We ran r²SCAN+rVV10 on Cu(SCN)₂ in No. 2 and found that its average Bader volume of Cu is 11.1 Å³, its average Bader volume of C is 10.0 Å³, its average Bader volume of N is 17.4 Å³ and its average Bader volume of S is 25.5 Å³.
We ran r2SCAN on ScNbCo2Bi2 in Pmn21 and found that its n(Bi 6s) per atom summed over filled states is 1.6, its centre of gravity of the occupied Bi 6s states with respect to the top of the valence band is -11.55 eV, its n(Bi 6p) per atom summed over filled states is 3.7 and its centre of gravity of the occupied Bi 6p states with respect to the top of the valence band is -3.43 eV.
When Ca5Ag4Al in P4/mmm is calculated with r2SCAN, the R(450 nm) is 47 %, the R(550 nm) is 56 %, the R(633 nm) is 65 % and the R(650 nm) is 66 %.
When Ca₃Ni in No. 63 is calculated with r²SCAN+rVV10, the shear modulus is 13.3 GPa, the tensile modulus is 34.2 GPa, the transverse contraction ratio is 0.28, the density ρ is 2.47 g cm⁻³, the bulk modulus is 25.5 GPa and the universal anisotropic index is 0.31.
We ran r2SCAN on Rh9Ir2Zn in P4/mmm and found that its shear modulus is 147 GPa, its tensile modulus is 374 GPa, its transverse contraction ratio is 0.27, its density ρ is 13.8 g cm⁻³, its bulk modulus is 277 GPa and its universal anisotropic index is 0.23.
When Y₅ScAs₆ in No. 12 is calculated with r2SCAN, the n(Y 4d) per atom summed over filled states is 1.9, the n(Sc 3d) per atom summed over filled states is 1.7, the Sc 3d-band center vs. E_F (occupied states) is -2.20 eV, the n(As 4s) per atom summed over filled states is 1.5, the As 4s-band center vs. E_F (occupied states) is -10.39 eV and the n(As 4p) per atom summed over filled states is 4.0.
We ran r2SCAN on Y2Zr2O5Se2 in I4/mmm and found that its conduction-band effective mass is 0.81 m0.
When TiV2S6 in C2/m is calculated with r²SCAN+rVV10, the worst-axis resistivity scaling figure of merit ρ_0 × λ is 703 ×10⁻¹⁶ Ω m² and the current spin polarisation P is 15 %.